DFT results

formula	case	method	remark	result
amorphous In-Ga-Zn-O (In:Ga:Zn = 4:2:3)	H on metal at interstitial H (charge -1)	LAK on r2SCAN geometries	such values missed their lab check, which had only other elements; a learned potential made the glass; some sites include a lasting rearrangement of the glass; most sites probably have a lower form	size of the quadrupole coupling C_Q of ²H (mean over 23 sites) 0.058 MHz; size of the quadrupole coupling C_Q of ²H (lowest of 23 sites) 0.035 MHz; size of the quadrupole coupling C_Q of ²H (highest of 23 sites) 0.076 MHz; scatter (1σ) of the size of the quadrupole coupling C_Q of ²H (over 23 sites) 0.012 MHz; size of the quadrupole coupling C_Q of ²H (mean over the 8 sites where it's bonded to 2 In) 0.060 MHz; size of the quadrupole coupling C_Q of ²H (mean over the 5 sites where it's bonded to 1 In and 1 Zn) 0.066 MHz
amorphous In-Ga-Zn-O (In:Ga:Zn = 3:1:2)	H on metal at interstitial H (charge -1)	LAK on r2SCAN geometries	such values missed their lab check, which had only other elements; a learned potential made the glass; some sites aren't minima in HSE06; some sites include a lasting rearrangement of the glass; most sites probably have a lower form	size of the quadrupole coupling C_Q of ²H (mean over the 8 sites where it's bonded to 1 In and 1 Zn) 0.052 MHz
amorphous In-Ga-Zn oxide (In:Ga:Zn = 1:2:1)	H on metal at an O vacancy holding two H (charge +2)	HSE06 on r2SCAN geometries	such values missed their lab check, which had only other elements; a learned potential made the glass; some sites include a lasting rearrangement of the glass	size of the quadrupole coupling C_Q of ²H (mean over 4 sites) 0.058 MHz; size of the quadrupole coupling C_Q of ²H (lowest of 4 sites) 0.047 MHz; size of the quadrupole coupling C_Q of ²H (highest of 4 sites) 0.079 MHz; scatter (1σ) of the size of the quadrupole coupling C_Q of ²H (over 4 sites) 0.015 MHz
amorphous In-Ga-Zn-O (In:Ga:Zn = 4:1:1)	H on metal at an O vacancy holding two H (charge +2)	LAK on r2SCAN geometries	such values missed their lab check, which had only other elements; a learned potential made the glass; some sites include a lasting rearrangement of the glass	size of the quadrupole coupling C_Q of ²H (mean over 4 sites) 0.033 MHz; size of the quadrupole coupling C_Q of ²H (lowest of 4 sites) 0.018 MHz; size of the quadrupole coupling C_Q of ²H (highest of 4 sites) 0.052 MHz; scatter (1σ) of the size of the quadrupole coupling C_Q of ²H (over 4 sites) 0.015 MHz
underdense amorphous InGaZnO4 of density 5.24 g/cm³	H on metal at an O vacancy holding two H (charge 0)	HSE06 on r2SCAN geometries	such values missed their lab check, which had only other elements; a learned potential made the glass; some sites include a lasting rearrangement of the glass	size of the quadrupole coupling C_Q of ²H (mean over 16 sites) 0.067 MHz; size of the quadrupole coupling C_Q of ²H (lowest of 16 sites) 0.033 MHz; size of the quadrupole coupling C_Q of ²H (highest of 16 sites) 0.087 MHz; scatter (1σ) of the size of the quadrupole coupling C_Q of ²H (over 16 sites) 0.014 MHz
non-crystalline In-Ga oxide of metal composition In:Ga = 2:1	hydroxyl's H at interstitial H (charge +1)	DFT-r2SCAN	such values missed their lab check, which had only other elements; a learned potential made the glass; some sites include a lasting rearrangement of the glass	size of the quadrupole coupling C_Q of ²H (mean over 8 sites) 0.214 MHz; size of the quadrupole coupling C_Q of ²H (lowest of 8 sites) 0.156 MHz; size of the quadrupole coupling C_Q of ²H (highest of 8 sites) 0.274 MHz; scatter (1σ) of the size of the quadrupole coupling C_Q of ²H (over 8 sites) 0.044 MHz; size of the quadrupole coupling C_Q of ²H (mean over the 3 sites where its O is bonded to 3 In) 0.215 MHz; size of the quadrupole coupling C_Q of ²H (mean over the 3 sites where its O is bonded to 1 In and 2 Ga) 0.211 MHz
non-crystalline In-Ga oxide of metal composition In:Ga = 1:2	H on metal at an O vacancy holding one H (charge -1; with two electrons trapped on metals)	DFT-r2SCAN	such values missed their lab check, which had only other elements; a learned potential made the glass; some sites may ionize in a larger cell; most sites are probably less stable than at charge +1	size of the quadrupole coupling C_Q of ²H (mean over 5 sites) 0.070 MHz; size of the quadrupole coupling C_Q of ²H (lowest of 5 sites) 0.044 MHz; size of the quadrupole coupling C_Q of ²H (highest of 5 sites) 0.083 MHz; scatter (1σ) of the size of the quadrupole coupling C_Q of ²H (over 5 sites) 0.019 MHz
amorphous In-Ga-Zn-O (In:Ga:Zn = 2:1:1)	hydroxyl's H at interstitial H (charge +1)	DFT-r2SCAN	such values missed their lab check, which had only other elements; a learned potential made the glass; some sites aren't minima in HSE06; some sites include a lasting rearrangement of the glass	size of the quadrupole coupling C_Q of ²H (mean over the 4 sites where its O is bonded to 1 In, 1 Ga and 1 Zn) 0.165 MHz
amorphous In-Ga-Zn-O (In:Ga:Zn = 1:3:2)	H on metal at interstitial H (charge -1)	DFT-r2SCAN	such values missed their lab check, which had only other elements; a learned potential made the glass; some sites aren't minima in HSE06; some sites include a lasting rearrangement of the glass; most sites probably have a lower form	size of the quadrupole coupling C_Q of ²H (mean over 20 sites) 0.062 MHz; size of the quadrupole coupling C_Q of ²H (lowest of 20 sites) 0.035 MHz; size of the quadrupole coupling C_Q of ²H (highest of 20 sites) 0.084 MHz; scatter (1σ) of the size of the quadrupole coupling C_Q of ²H (over 20 sites) 0.015 MHz; size of the quadrupole coupling C_Q of ²H (mean over the 4 sites where it's bonded to 1 Ga) 0.074 MHz; size of the quadrupole coupling C_Q of ²H (mean over the 3 sites where it's bonded to 1 Ga and 1 Zn) 0.067 MHz
amorphous In-Ga-Zn-O (In:Ga:Zn = 10:1:1)	hydroxyl's H at interstitial H (charge -1; with two electrons trapped on metals)	HSE06 on r2SCAN geometries	such values missed their lab check, which had only other elements; a learned potential made the glass; most sites may ionize in a larger cell; some sites aren't minima in HSE06; most sites include a lasting rearrangement of the glass; most sites are probably less stable than at charge +1	size of the quadrupole coupling C_Q of ²H (mean over the 7 sites where its O is bonded to 3 In) 0.260 MHz
non-crystalline Ga-Zn oxide of metal composition Ga:Zn = 2:1	hydroxyl's H at interstitial H (charge +1)	LAK on r2SCAN geometries	such values missed their lab check, which had only other elements; a learned potential made the glass; some sites include a lasting rearrangement of the glass	size of the quadrupole coupling C_Q of ²H (mean over 6 sites) 0.184 MHz; size of the quadrupole coupling C_Q of ²H (lowest of 6 sites) 0.102 MHz; size of the quadrupole coupling C_Q of ²H (highest of 6 sites) 0.241 MHz; scatter (1σ) of the size of the quadrupole coupling C_Q of ²H (over 6 sites) 0.051 MHz
non-crystalline Ga-Zn oxide of metal composition Ga:Zn = 5:1	hydroxyl's H at interstitial H (charge -1; with two electrons trapped on metals)	HSE06 on r2SCAN geometries	such values missed their lab check, which had only other elements; a learned potential made the glass; some sites may ionize in a larger cell; some sites include a lasting rearrangement of the glass; most sites are probably less stable than at charge +1	size of the quadrupole coupling C_Q of ²H (mean over 8 sites) 0.281 MHz; size of the quadrupole coupling C_Q of ²H (lowest of 8 sites) 0.263 MHz; size of the quadrupole coupling C_Q of ²H (highest of 8 sites) 0.302 MHz; scatter (1σ) of the size of the quadrupole coupling C_Q of ²H (over 8 sites) 0.012 MHz; size of the quadrupole coupling C_Q of ²H (mean over the 4 sites where its O is bonded to 2 Ga) 0.277 MHz; size of the quadrupole coupling C_Q of ²H (mean over the 3 sites where its O is bonded to 1 Ga and 1 Zn) 0.290 MHz
non-crystalline In-Zn oxide of metal composition In:Zn = 1:5	H on metal at interstitial H (charge -1)	HSE06 on r2SCAN geometries	such values missed their lab check, which had only other elements; a learned potential made the glass; most sites probably have a lower form	size of the quadrupole coupling C_Q of ²H (mean over 8 sites) 0.060 MHz; size of the quadrupole coupling C_Q of ²H (lowest of 8 sites) 0.048 MHz; size of the quadrupole coupling C_Q of ²H (highest of 8 sites) 0.081 MHz; scatter (1σ) of the size of the quadrupole coupling C_Q of ²H (over 8 sites) 0.012 MHz
non-crystalline In-Zn oxide of metal composition In:Zn = 1:2	H on metal at an O vacancy holding one H (charge +1)	HSE06 on r2SCAN geometries	such values missed their lab check, which had only other elements; a learned potential made the glass; some sites include a lasting rearrangement of the glass	size of the quadrupole coupling C_Q of ²H (mean over 6 sites) 0.044 MHz; size of the quadrupole coupling C_Q of ²H (lowest of 6 sites) 0.030 MHz; size of the quadrupole coupling C_Q of ²H (highest of 6 sites) 0.056 MHz; scatter (1σ) of the size of the quadrupole coupling C_Q of ²H (over 6 sites) 0.010 MHz
amorphous In-Ga-Zn oxide (In:Ga:Zn = 1:1:2)	H on metal at interstitial H (charge -1)	LAK on r2SCAN geometries	such values missed their lab check, which had only other elements; a learned potential made the glass; some sites include a lasting rearrangement of the glass; most sites probably have a lower form	size of the quadrupole coupling C_Q of ²H (mean over 21 sites) 0.064 MHz; size of the quadrupole coupling C_Q of ²H (lowest of 21 sites) 0.032 MHz; size of the quadrupole coupling C_Q of ²H (highest of 21 sites) 0.112 MHz; scatter (1σ) of the size of the quadrupole coupling C_Q of ²H (over 21 sites) 0.022 MHz; size of the quadrupole coupling C_Q of ²H (mean over the 4 sites where it's bonded to 1 Ga and 1 Zn) 0.075 MHz; size of the quadrupole coupling C_Q of ²H (mean over the 8 sites where it's bonded to 1 In and 1 Zn) 0.063 MHz
amorphous In-Ga-Zn-O (In:Ga:Zn = 2:3:1)	H on metal at an O vacancy holding two H (charge 0)	LAK on r2SCAN geometries	such values missed their lab check, which had only other elements; a learned potential made the glass	size of the quadrupole coupling C_Q of ²H (mean over 4 sites) 0.079 MHz; size of the quadrupole coupling C_Q of ²H (lowest of 4 sites) 0.064 MHz; size of the quadrupole coupling C_Q of ²H (highest of 4 sites) 0.093 MHz; scatter (1σ) of the size of the quadrupole coupling C_Q of ²H (over 4 sites) 0.013 MHz
non-crystalline In-Ga oxide of metal composition In:Ga = 1:1	H on metal at an O vacancy holding two H (charge 0)	DFT-r2SCAN	such values missed their lab check, which had only other elements; a learned potential made the glass; some sites include a lasting rearrangement of the glass	size of the quadrupole coupling C_Q of ²H (mean over 8 sites) 0.065 MHz; size of the quadrupole coupling C_Q of ²H (lowest of 8 sites) 0.028 MHz; size of the quadrupole coupling C_Q of ²H (highest of 8 sites) 0.086 MHz; scatter (1σ) of the size of the quadrupole coupling C_Q of ²H (over 8 sites) 0.021 MHz
amorphous In-Ga-Zn-O (In:Ga:Zn = 1:3:6)	H on metal at an O vacancy holding two H (charge +2)	DFT-r2SCAN	such values missed their lab check, which had only other elements; a learned potential made the glass; some sites aren't minima in HSE06; some sites include a lasting rearrangement of the glass	size of the quadrupole coupling C_Q of ²H (mean over 4 sites) 0.063 MHz; size of the quadrupole coupling C_Q of ²H (lowest of 4 sites) 0.037 MHz; size of the quadrupole coupling C_Q of ²H (highest of 4 sites) 0.079 MHz; scatter (1σ) of the size of the quadrupole coupling C_Q of ²H (over 4 sites) 0.018 MHz
amorphous In-Ga-Zn-O (In:Ga:Zn = 3:2:1)	H on metal at an O vacancy holding one H (charge +1)	DFT-r2SCAN	such values missed their lab check, which had only other elements; a learned potential made the glass; some sites include a lasting rearrangement of the glass	size of the quadrupole coupling C_Q of ²H (mean over 6 sites) 0.048 MHz; size of the quadrupole coupling C_Q of ²H (lowest of 6 sites) 0.031 MHz; size of the quadrupole coupling C_Q of ²H (highest of 6 sites) 0.069 MHz; scatter (1σ) of the size of the quadrupole coupling C_Q of ²H (over 6 sites) 0.017 MHz
amorphous Ga-Zn oxide (Ga:Zn = 1:1)	H on metal at interstitial H (charge -1)	LAK on r2SCAN geometries	such values missed their lab check, which had only other elements; a learned potential made the glass; some sites include a lasting rearrangement of the glass; most sites probably have a lower form	size of the quadrupole coupling C_Q of ²H (mean over 8 sites) 0.059 MHz; size of the quadrupole coupling C_Q of ²H (lowest of 8 sites) 0.035 MHz; size of the quadrupole coupling C_Q of ²H (highest of 8 sites) 0.083 MHz; scatter (1σ) of the size of the quadrupole coupling C_Q of ²H (over 8 sites) 0.017 MHz
amorphous In-Zn oxide (In:Zn = 1:3)	hydroxyl's H at an O vacancy holding two H (charge +2)	HSE06 on r2SCAN geometries	such values missed their lab check, which had only other elements; a learned potential made the glass	size of the quadrupole coupling C_Q of ²H (mean over 4 sites) 0.234 MHz; size of the quadrupole coupling C_Q of ²H (lowest of 4 sites) 0.171 MHz; size of the quadrupole coupling C_Q of ²H (highest of 4 sites) 0.277 MHz; scatter (1σ) of the size of the quadrupole coupling C_Q of ²H (over 4 sites) 0.049 MHz
non-crystalline In-Ga oxide of metal composition In:Ga = 3:1	H on metal at an O vacancy holding two H (charge 0)	DFT-r2SCAN	such values missed their lab check, which had only other elements; a learned potential made the glass	size of the quadrupole coupling C_Q of ²H (mean over 8 sites) 0.069 MHz; size of the quadrupole coupling C_Q of ²H (lowest of 8 sites) 0.037 MHz; size of the quadrupole coupling C_Q of ²H (highest of 8 sites) 0.106 MHz; scatter (1σ) of the size of the quadrupole coupling C_Q of ²H (over 8 sites) 0.025 MHz
amorphous In-Ga oxide (In:Ga = 1:5)	hydroxyl's H at interstitial H (charge +1)	LAK on r2SCAN geometries	such values missed their lab check, which had only other elements; a learned potential made the glass; some sites include a lasting rearrangement of the glass	size of the quadrupole coupling C_Q of ²H (mean over 8 sites) 0.242 MHz; size of the quadrupole coupling C_Q of ²H (lowest of 8 sites) 0.195 MHz; size of the quadrupole coupling C_Q of ²H (highest of 8 sites) 0.291 MHz; scatter (1σ) of the size of the quadrupole coupling C_Q of ²H (over 8 sites) 0.034 MHz; size of the quadrupole coupling C_Q of ²H (mean over the 4 sites where its O is bonded to 2 Ga) 0.239 MHz; size of the quadrupole coupling C_Q of ²H (mean over the 3 sites where its O is bonded to 1 In and 1 Ga) 0.240 MHz